Computed values

We ran DFT-PBEsol on CrIn2Se2S2 (Imma) and found that its average distance between S and its 4 nearest neighbours is 2.557 angstrom.
When Cd3Hg2Se2S3 (Imm2) is calculated with DFT-HSE06, the average distance between S and its 4 nearest neighbours is 2.567 angstrom.
When Ag2 Cd1 Ge1 S1 Te3 (P1) is calculated with DFT-HSE06, the average distance between S and its 4 nearest neighbours is 2.509 angstrom.
When Ag6 Al2 Ga4 S3 Se9 (P1) is calculated with DFT-r2SCAN, the average distance between S and its 4 nearest neighbours is 2.410 angstrom.
When Co2 S1 Sb2 Te1 (P2_1) is calculated with DFT-r2SCAN, the average distance between S and its 4 nearest neighbours is 2.474 angstrom and the average distance between Te and its 4 nearest neighbours is 2.553 angstrom.
We ran DFT-HSE06 on Cd8 S3 Se4 Te1 (Cm) and found that its average distance between S and its 4 nearest neighbours is 2.576 angstrom and its average distance between Te and its 4 nearest neighbours is 2.776 angstrom.
We ran DFT-r2SCAN on Ge2 Pd2 S1 Se1 (P2_1) and found that its average distance between S and its 4 nearest neighbours is 2.477 angstrom and its average distance between Se and its 4 nearest neighbours is 2.522 angstrom.
When Cd4Zn2SeS3Te2 (Cm) is calculated with DFT-PBEsol, the average distance between S and its 4 nearest neighbours is 2.505 angstrom and the average distance between Se and its 4 nearest neighbours is 2.614 angstrom.
When Cd2 Hg2 S5 Zn1 (Cm) is calculated with DFT-HSE06, the average distance between S and its 4 nearest neighbours is 2.518 angstrom.
We ran DFT-HSE06 on Au2 Ge2 Rh2 S1 Se7 (Cm) and found that its average distance between S and its 4 nearest neighbours is 2.396 angstrom and its average distance between Se and its 4 nearest neighbours is 2.533 angstrom.
When Cd2 Ga1 Li1 S3 Se1 (Cm) is calculated with DFT-PBEsol, the average distance between S and its 4 nearest neighbours is 2.448 angstrom and the average distance between Se and its 4 nearest neighbours is 2.547 angstrom.
We ran DFT-HSE06 on Li1 Rb1 S1 Te1 Zn1 (C222_1) and found that its average distance between S and its 4 nearest neighbours is 2.401 angstrom.
When Cd3 Mg1 S1 Te5 Zn2 (Cm) is calculated with DFT-HSE06, the average distance between S and its 4 nearest neighbours is 2.512 angstrom and the average distance between Te and its 4 nearest neighbours is 2.773 angstrom.
When Ge1 S5 Sc5 (C2/m) is calculated with DFT-r2SCAN, the average distance between S and its 4 nearest neighbours is 2.616 angstrom.